crystal, symmetry, functional, result
CaNbO3, P-1, r²SCAN, cell volume per atom 13.0 Å³/atom
C22H38N2O6S2, "P-1, #2", r2SCAN+rVV10, effective mass of electrons 12.00 m_0
SrScIr4, "F-43m, #216", r²SCAN, interband imaginary permittivity ε″ at 0.5 eV 57; interband imaginary permittivity ε″ at 0.75 eV 68; interband imaginary permittivity ε″ at 1 eV 55; interband imaginary permittivity ε″ at 1.25 eV 54; interband imaginary permittivity ε″ at 1.5 eV 62; interband imaginary permittivity ε″ at 2 eV 43
Ba2H2O, "Ibam, #72", r2SCAN+rVV10, O quadrupolar coupling constant C_Q (absolute value) 0.842 MHz; highest nuclear quadrupole resonance frequency of oxygen 0.247 MHz; EFG V_zz (H) 0.098 ×10²¹ V/m²; H-site field-gradient asymmetry parameter 0.32; H quadrupolar coupling constant C_Q (absolute value) 0.0068 MHz; highest nuclear quadrupole resonance frequency of hydrogen 0.0057 MHz
PtPb3Bi, "P4_2/mnm, #136", r2SCAN+rVV10, reflectivity (450 nm) 62 %; reflectivity (550 nm) 67 %; reflectivity (633 nm) 66 %; reflectivity (650 nm) 67 %
PtGeTe, Pca21, r2SCAN shifted to the HSE06 gap, long-wavelength refractive index 4.90; high-frequency dielectric constant 24.0; refractive index at 589 nm 5.47; long-wavelength refractive-index anisotropy 0.113; birefringence Δn at 589 nm 0.326; direct absorption onset at α = 1 μm⁻¹ 0.90 eV
CaLa2Rh, "P6_3/mmc, #194", r²SCAN, formation energy per atom -0.42 eV atom⁻¹
RaSrBiCmO6, "P-1, #2", r²SCAN, net magnetic moment 0.00 μB per formula unit
Ti2Cu2AuZn2, R-3m, r²SCAN, DOS at E_F 0.33 per eV per atom
Ta3CS3, "P2_1/m, #11", r²SCAN, nearest-neighbour bond length d(Ta–C) 2.19 Å; nearest-neighbour bond length d(Ta–S) 2.43 Å
Pd2CuAu, "R-3m, #166", r²SCAN, EFG V_zz (Pd) -0.74 ×10²¹ V/m²; Pd-site field-gradient asymmetry parameter 0.00; Pd quadrupolar coupling constant C_Q (absolute value) 11.9 MHz; highest nuclear quadrupole resonance frequency of palladium 3.56 MHz; EFG V_zz (Cu) -1.70 ×10²¹ V/m²; Cu-site field-gradient asymmetry parameter 0.00
CsCoAcF6, "Imma, #74", r2SCAN+U, energy above hull (E_hull) 82 meV per atom; density ρ 5.35 g/cm3; SOC-corrected formation energy -3.430 eV atom⁻¹
Fe2TiO4, "P2_1, #4", r2SCAN+U, average partial charge on iron by Bader partitioning 1.45 e; average partial charge on titanium by Bader partitioning 2.37 e; average partial charge on oxygen by Bader partitioning -1.31 e
Pd4BiAs, P21/m, r²SCAN, average Bader volume per Pd atom 17.0 Å³; average Bader volume per Bi atom 21.9 Å³; average Bader volume per As atom 14.4 Å³
Pd4Pt4Sb, "I4/mmm, #139", r²SCAN, DOS at E_F 0.90 per eV per atom
K5UBr8, "I-4, #82", HSE, calculated smallest valence-to-conduction band separation at the same k-point 3.51 eV
SrTiNi2, "P4/mmm, #123", r²SCAN, average partial charge on strontium by Bader partitioning 1.13 e; average partial charge on titanium by Bader partitioning 1.34 e; average partial charge on nickel by Bader partitioning -1.23 e
RaEuBr4, "C2/c, #15", r2SCAN+rVV10, electron effective mass along [001] 0.33 m_0; m_e* (⊥ bc) 46 m_0
SrGaBi2, "P4/nmm, #129", r2SCAN+rVV10, average partial charge on strontium by Bader partitioning 1.37 e; average partial charge on gallium by Bader partitioning -0.10 e; average partial charge on bismuth by Bader partitioning -0.64 e
Ba2In3Bi5, "Ibam, #72", r2SCAN+rVV10, D(E_F) with spin-orbit interaction 0.34 per eV per atom
anti-Ruddlesden–Popper Ba4As2O, I4/mmm, HSE, calculated band gap 1.24 eV
Fe4Pd15Cu, "P4/mmm, #123", r²SCAN, nearest-neighbour bond length d(Fe–Pd) 2.67 Å; shortest Pd–Pd distance 2.72 Å; nearest-neighbour bond length d(Pd–Cu) 2.73 Å
Ba2CeAg5S6, "C2/m, #12", r²SCAN, nearest-neighbour bond length d(Ag–S) 2.40 Å; nearest-neighbour bond length d(Ce–S) 2.87 Å; nearest-neighbour bond length d(Ba–S) 3.19 Å
Sr2CuTaO6, "C2/m, #12", r²SCAN, C44 73.1 GPa; C55 34.5 GPa; C66 46.6 GPa; C15 -32.0 GPa; C25 -24.9 GPa; C35 -43.3 GPa